Simulation summary

Calculations on the gas-phase silylation Co(acac)2 + SiH4 → Co(SiH3)(acac) + Hacac (Hacac: acetylacetone (enol), acac: acetylacetonate) with r2SCAN-D4//ωB97X-D3(BJ) (remark: not checked against measurements) yield a Δ_rH(298 K) of 167.4 kJ mol⁻¹. With detailed balance with unit sticking on optB88-vdW//rev-vdW-DF2, we obtain for SiBr2I2 adsorbed on the (10-12) facet of NbSi2 with Si as the terminating layer (remark: the same calculation in rev-vdW-DF2 missed its lab check on binding energies) a desorption rate constant at 200 °C, log10(k/s⁻¹) of 9.2, a desorption rate constant at 300 °C, log10(k/s⁻¹) of 10.6 and a desorption rate constant at 400 °C, log10(k/s⁻¹) of 11.5. With HSE, we obtain for tellurium on the oxygen site in monoclinic hafnium oxide (space group P2_1/c) (O site with Hf coordination number 4 and average bond distance 2.20 Å, supercell moment 0 μB for charge +6, 1 μB for charge +5) (remark: it has rearranged away from the named sites; one charge is never the lowest (negative U); an unsure charge correction) a generalized coordinate change ΔQ, charge states +6/+5 of 6.73 amu^½ Å and a max. atomic displacement, +6/+5 of 1.00 Å. Calculations on the etch reaction LaF3(s) + 2 HBr(g) → LaFBr2(g) + 2 HF(g) of bulk crystalline LaF3 (space group P-3c1) with ωB97M-V//r2SCAN+rVV10 (remark: only r2SCAN+rVV10 has a lab check's verdict) yield an overall ΔE per removed atom of 4.64 eV.